Relaxed structures from a DFT study of the recoil ejection of Cl from the surface of Si(110), with one H on each top Si atom, then modified (added HCl: 4.8 per nm²)

They can include metastable forms, forms that only their symmetry keeps from distorting, and reference structures, such as a clean host or a free molecule. Many lattices were held, and may come from another functional. Learned potentials proposed many of the starting structures, and made any amorphous part.

A slab (6 Cl, 30 H and 60 Si atoms), relaxed in r2SCAN with the first 24 atoms held:
96
Lattice="11.531 0 0 0 10.8715 0 0 0 26.4" pbc="T T F"
H 0 0.874 2
H 3.844 0.874 2
H 7.687 0.874 2
H 1.922 3.203 2
H 5.766 3.203 2
H 9.609 3.203 2
H 0 6.309 2
H 3.844 6.309 2
H 7.687 6.309 2
H 1.922 8.639 2
H 5.766 8.639 2
H 9.609 8.639 2
Si 0 0 3.214
Si 3.844 0 3.214
Si 7.687 0 3.214
Si 1.922 4.077 3.214
Si 5.766 4.077 3.214
Si 9.609 4.077 3.214
Si 0 5.436 3.214
Si 3.844 5.436 3.214
Si 7.687 5.436 3.214
Si 1.922 9.513 3.214
Si 5.766 9.513 3.214
Si 9.609 9.513 3.214
Si 0.004 1.361 5.127
Si 3.847 1.357 5.128
Si 7.679 1.36 5.123
Si 1.924 2.717 5.125
Si 5.764 2.725 5.141
Si 9.608 2.711 5.115
Si 0.004 6.797 5.127
Si 3.847 6.793 5.128
Si 7.679 6.796 5.122
Si 9.608 8.147 5.115
Si 1.924 8.153 5.125
Si 5.764 8.161 5.141
Si 7.686 0.003 7.04
Si 1.923 4.071 7.047
Si 9.614 4.093 7.007
Si 0.004 5.434 7.045
Si 3.841 5.428 7.043
Si 7.686 5.439 7.039
Si 1.923 9.507 7.047
Si 9.613 9.529 7.007
Si 0.004 10.87 7.044
Si 3.841 10.865 7.045
Si 5.765 4.073 7.082
Si 5.765 9.509 7.083
Si 7.711 1.398 8.926
Si 9.618 2.739 8.902
Si 7.711 6.833 8.924
Si 9.617 8.174 8.902
Si 3.832 1.338 8.965
Si 11.508 1.358 8.963
Si 1.904 2.708 8.965
Si 5.751 2.691 9.006
Si 3.832 6.773 8.964
Si 11.508 6.794 8.964
Si 1.904 8.143 8.964
Si 5.751 8.124 9.006
H 7.824 0.548 10.138
H 9.621 3.616 10.105
H 7.825 5.979 10.133
H 9.62 9.052 10.105
Si 1.902 4.074 10.873
Si 3.833 5.388 10.858
Si 1.904 9.509 10.872
Si 3.836 10.822 10.858
Si 0.218 0.254 11.026
Si 5.644 3.913 11.014
Si 0.215 5.69 11.027
Si 5.646 9.345 11.014
H 6.919 4.648 11.19
H 6.922 10.077 11.191
H 0.861 1.296 11.881
H 0.858 6.733 11.882
H 3.762 0.819 12.07
H 1.93 3.249 12.111
H 8.885 4.338 12.077
H 3.759 6.258 12.069
H 1.931 8.685 12.11
H 8.885 9.779 12.076
Si 9.956 5.264 12.462
Si 9.961 10.697 12.464
Cl 9.07 1.635 12.84
Cl 9.055 7.073 12.822
H 6.037 1.387 13.04
Si 5.466 2.749 13.053
H 6.026 6.824 13.052
Si 5.46 8.187 13.056
H 4.081 2.712 13.567
H 4.072 8.158 13.564
Cl 10.794 4.598 14.205
Cl 10.803 10.012 14.199
Cl 6.573 3.889 14.372
Cl 6.565 9.331 14.373
